According to DFT-r2SCAN, CoSi2 (space group Fm-3m) (fluorite-type structure, in shear on (111) along [1-10], other stresses relaxed) (remark: past the first instability in r2SCAN) has a distance between the Si-Si neighbours that the load stretches most (at 14% shear strain) of 3.015 Å, a distance between the Si-Si neighbours that the load stretches most (at 17.5% shear strain) of 3.122 Å, a distance between the Si-Si neighbours that the load stretches most (at 21% shear strain) of 3.218 Å, a distance between the Si-Si neighbours that the load stretches most (at 24.5% shear strain) of 3.312 Å, a distance between the Si-Si neighbours that the load stretches most (at 28% shear strain) of 3.409 Å and a distance between the Si-Si neighbours that the load stretches most (at 31.5% shear strain) of 3.491 Å.